First-principles data

amorphous In-Ga-Zn oxide (In:Ga:Zn = 4:2:3), Zn atom (bonded to 4 O at 1.92 to 2.02 Å), defect-free, quenched sample 4 | LAK on r2SCAN geometries (remark: such values missed their lab check; a learned potential made the glass) | C_Q (e²qQ/h) of ⁶⁷Zn: 36.0 MHz
monoclinic hafnium oxide [P2₁/c, #14], Ru on the Hf site (RuHf), charge -1, spin 1/2, about C1 symmetry, nucleus: Hf with 7 O at 2.04 to 2.24 Å, 3.15 Å from the atom with the most spin | r2SCAN on HSE06 geometries | site spin magnetisation (Voronoi-cell integration): 0.001 electrons
clean Si(001)-(2×1), reaction SiH3Cl(g) → SiH2Cl* + H* (dissociative adsorption; SiH2Cl goes to the Ge atom and H to the Si atom) at the two atoms of one dimer (bare Si and bare Ge), surface cell area 2.36 nm² | HSE06-D3(BJ)//r2SCAN+rVV10 (remark: r2SCAN+rVV10 missed its lab check on barriers) | ΔE‡ (from the adsorbed state): 0.31 eV | TS energy vs. separated reactants: -0.29 eV | activation energy for the back reaction: 1.85 eV
4H-SiC (P63mc) with As on 2.08% of the C sites (1.0×10²¹ cm⁻³), periodic array of neutral dopants, site beside 4 Si (hexagonal), at the undoped r2SCAN lattice, site symmetry 3m, no spin-orbit coupling | LAK on r2SCAN geometries (remark: not checked against measurements; another form is close in energy, and other methods may prefer it; the Fermi level is uncertain) | EF relative to the CB edge: 0.297 eV
bare Mo(110) surface relative to amorphous SiO₂ with 4.1 OH nm⁻², initial uptake of HfCl4 with no inhibitor, P_prec = 10 Pa | transition-state theory on r2SCAN+rVV10 (no better than guessing on published processes) (remark: this method missed its lab check on sticking probabilities; first steps on ideal surfaces, not a film's selectivity; one patch of a glass that a learned potential made; the slab has a lower form; this approach missed its lab check on selectivity; uptake on Mo(110) may be too high) | log10 of the relative uptake rate on Mo(110) versus SiO₂ at 150 °C: 0.0 | log10 of the relative uptake rate on Mo(110) versus SiO₂ at 250 °C: 0.0 | log10 of the relative uptake rate on Mo(110) versus SiO₂ at 350 °C: 0.0
BN [F-43m], interstitial Zr, in the lowest form on its migration path | HSE06 (remark: not checked against measurements) | relaxation volume (charge state +2, electron reservoir at the VBM): 26.8 Å³ | relaxation volume for q = +2, EF at the CBM: 27.8 Å³
TaN(001)/a-HfO₂/TaN(001) stack, O atom (bonded to 4 Hf at 2.12 to 2.29 Å; 4.1 Å into the amorphous HfO2 from the electrode's outer plane) in a stack | PBEsol ΔSCF on r2SCAN geometries (remark: atoms' shifts narrowly missed their lab check; one small model of the interface; the shift's zero is unsure by a few tenths of an eV) | O 1s XPS chemical shift referenced to the average binding energy of amorphous HfO₂ sites 3 to 5.5 Å from the metal: 0.28 eV | initial-state O 1s CLS relative to the average line 3 to 5.5 Å into the amorphous HfO₂ from the metal: 0.32 eV | O 1s binding-energy shift due to final-state effects (reference: average line in amorphous HfO₂, 3 to 5.5 Å from the metal): -0.04 eV
substitutional chlorine impurity (Cl_O) in an amorphous oxide of In and Ga in the atomic ratio 1:5, charge +1, as a chloride ion, with Cl bonded to In at 2.51 Å, Ga at 2.51 Å | r²SCAN (remark: a learned potential made the glass) | highest harmonic vibrational frequency of the defect atoms (host fixed): 258 cm-1 | Bader charge of that Cl: -0.63 e
amorphous phase of In-Ga-Zn-O with 3:1:1 cation stoichiometry, Ga atom (with a share of the trapped electrons; neighbours O at 1.87, 1.87 and 1.92 Å; nearest metal Zn at 2.33 Å; 3.32 Å from the defect) at interstitial H (charge -1; as a hydroxyl; nearest metals In at 2.6 Å, In at 2.6 Å, In at 3.2 Å, Ga at 3.3 Å and Zn at 3.7 Å) | LAK ΔSCF on r2SCAN geometries (remark: not checked against measurements; a learned potential made the glass; metals trap two of the electrons, and in HSE06 such forms are almost never as stable as charge +1; without the cell's charged background, about 0.2 eV higher per unit of positive charge) | ΔBE(Ga 2p) relative to the Ga mean in the defect-free film: -0.84 eV
WF₆ on bare C-type (bixbyite) In₂O₃(111), non-dissociative adsorption, θ = 0.56 nm⁻² | r2SCAN+rVV10 (remark: not checked against measurements; at best metastable, as a reacted form is lower in r2SCAN+rVV10) | electronic adsorption energy ΔE_ads, exothermic negative: -2.04 eV
bare Ir(111), F atom (bonded to Ir of the surface) of reacted SF4 (split into F3S (on Ir) and F (on Ir)), coverage 0.98 per nm² | RPBE ΔSCF on r2SCAN+rVV10 geometries (remark: its lab check passed, but had no case like this; other products may be lower) | Fermi-referenced F 1s XPS binding energy calibrated to a single measured peak: 681.82 eV
free-standing wz-ZnO(0001) (bulk space group P6_3mc, thickness of 4 cation layers), 2×2 supercell, 2 OH⁻ adsorbed on the positive surface and as many H⁺ on the negative surface per 36 Å² cell | r2SCAN on r2SCAN+rVV10 geometries (remark: not checked against measurements; sensitive to the arrangement of H) | E_vac(P+ face) − E_vac(P− face): -0.74 eV
single Nb atom on free-standing graphene with a three-atom vacancy | rev-vdW-DF2 on r2SCAN+rVV10 geometries (remark: the same calculation in r2SCAN+rVV10 missed its lab check) | depth of the deepest binding site below the free-atom energy (positive if bound): 9.25 eV | saddle-point energy for passing through, measured from the free-atom limit: -9.24 eV | energy at the most stable site relative to an adatom on the pristine sheet: -7.78 eV | energy difference between the penetration transition state and an adatom on the pristine sheet, positive if the transition state is higher: -7.77 eV
β-Si3N4(0001) with 6.0 NH2 and 6.0 NH per nm², surface N atom (bonded to 2 H and Si, and to Al of the adsorbate; donating an H bond to N; level with the adsorbate-free surface's top heavy atom; one of 2 alike) beside the adsorbed product of the step N-H* + AlEt3 → N-AlEt2* + C2H6, coverage 0.67 per nm² | r2SCAN ΔSCF on r2SCAN+rVV10 geometries (remark: its lab check passed, but had no case like this; the product may have lower forms) | N 1s XPS binding energy referred to the vacuum level of the surface before adsorption and calibrated to a single measured peak: 402.50 eV | ΔBE(N 1s) vs. the substrate peak: 2.08 eV | N 1s initial-state shift vs. the substrate line: 1.30 eV | ΔBE_final(N 1s) vs. substrate peak: 0.78 eV
Ir_2 cluster on α-cristobalite SiO₂(101) (2.4 OSiMe3/nm², 2.4 OH/nm²), unreacted with the surface | rev-vdW-DF2 (remark: the same calculation in r2SCAN+rVV10 missed its lab check; may include a change of the surface itself; an atom lies within the surface; rests on an intact structure that is metastable against reacting with the surface) | energy of the heaped or upright form less the flat-lying form: -0.06 eV
a vacancy of Se beside a vacancy of Se in the same plane in free-standing monolayer InSe | dielectric-dependent range-separated hybrid r2SCAN (remark: such values missed their lab check) | (0/1−) CTL above the VBM: 2.13 eV | (0/1−) CTL below the CBM: 1.04 eV | defect level ε(0/-1) with respect to the vacuum level: -4.81 eV | (1−/2−) CTL above the VBM: 3.02 eV | (1−/2−) CTL below the CBM: 0.16 eV | defect level ε(-1/-2) with respect to the vacuum level: -3.93 eV
H-terminated Si(111) (one H per surface Si atom), etch step (*Si)GeH(OH)2 + HCl(g) → *SiH + GeHCl(OH)2(g) (HCl breaking the last Ge-Si back bond), 1.15 nm² supercell | r2SCAN+rVV10 (remark: its k-points omit Γ, so the gap may be too wide) | position of the slab's lowest empty electronic level after the step and loss of any gaseous product (vacuum level set to zero): -3.62 eV
OSG (SiCOH) with a Si-CH₂-Si to Si-O-Si ratio of 1:3 (Si₃₂C₁₆O₄₈H₃₂ cell), reaction Si-O + NH3 → Si-NH2 + H-O of one molecule with one Si-O bond, at the saddle point, for one site chosen for a low-lying TS (bond length 1.62 Å, attacked Si neighbors: 4 O, leaving O neighbors: 2 Si, Si–O–Si angle: 162°) | r2SCAN+rVV10 (remark: the glass is a bond-switching model) | imaginary frequency (rest of the glass fixed): 224 cm-1 | d(Si–O) between the attacked and leaving atoms: 2.47 angstrom | d(Si–N) between the attacked atom and the N from the molecule: 1.85 angstrom | N–H distance (N from the molecule, H the transferred atom): 1.08 angstrom | r(leaving O···transferred H): 1.55 angstrom
a free-standing (011) film of 12 cation layers cut from polar orthorhombic (Pca21) ZrO2, polar axis c, with 3 H2O taken up on each face and 1 × (H⁺ taken off on the positive face and H⁺ added on the negative face) per 38 Å² cell | r2SCAN+rVV10 (remark: not checked against measurements) | ECN of cation layer 7 from the P+ surface: 6.8 | ECN of cation layer 8 from the P+ surface: 6.8 | ECN of cation layer 9 from the P+ surface: 6.8 | ECN of cation layer 10 from the P+ surface: 6.7 | ECN of cation layer 11 from the P+ surface: 6.7 | ECN of cation layer 12 from the P+ surface: 6.4
aqueous reaction SiF2(NH2)(N(SiH3)2) + H3PO4 → SiF2(NH2)(OP(O)(OH)2) + SiH3(NHSiH3), in pure water, 1 M undissociated molecules, continuum solvation only | PBE0-D3(BJ)/SMD//B3LYP-D4 (remark: checked against only a few measurements) | change in Gibbs energy on reaction at 25 °C: -25.4 kJ mol⁻¹
molybdenum (Mo) [Im3̄m, #229], (100)-oriented surface, non-reconstructed | r2SCAN+rVV10 on rescaled PBEsol geometries (remark: not checked against measurements) | surface formation energy: 3.85 J/m^2; vs measured: Mo (bcc, Im-3m): mean surface energy 2.2 J/m²
a-InGaO (In:Ga = 3:1), In atom (neighbours O at 2.03, 2.09, 2.13 and 2.24 Å; nearest metal In at 2.90 Å; 2.02 Å from the defect) at an O vacancy holding one H (charge 0; as H on metal; the missing O was bonded to 2 In and 1 Ga; nearest metals In at 2.0 Å, In at 2.1 Å, In at 3.4 Å, In at 3.5 Å and In at 3.7 Å) | HSE06 on r2SCAN geometries (remark: not checked against measurements; a learned potential made the glass; this method's Ga and In couplings were 30 to 70% too small in two measured radicals; the isotropic part lacks core polarization; this form is never the stable one in HSE06) | isotropic part of the ¹¹⁵In hyperfine tensor: 1489 MHz | principal hyperfine parameter Aii of ¹¹⁵In (smallest in magnitude): 1419 MHz | ¹¹⁵In hyperfine coupling tensor principal component (intermediate in magnitude): 1424 MHz | principal hyperfine parameter Aii of ¹¹⁵In (largest in magnitude): 1623 MHz
midpoint configuration between AbC AcB and AbC BaC in antiparallel-stacked bilayer SnS₂, registry given bottom first, anions in caps | optB86b-vdW (remark: not checked against measurements; sensitive to the choice of valence shells) | stacking energy ΔE_stack relative to the AbC AcB registry: 18.84 meV per unit cell | perpendicular distance between facing atomic planes of neighbouring layers: 3.090 angstrom
Si dangling bond (backed by three O) with added H near the interface of SiO2 on Si(001) (model 4), 3.3 Å into the a-SiO₂ from interface 1 | r²SCAN (remark: one site in one model; its depth differs with its charge; a lower structure may be missing; the same calculation in HSE06 missed its lab check) | energy of passivation with H₂ molecules as the source or sink of atoms (EF midway between the Si VBM and CBM, negative if exothermic): -1.82 eV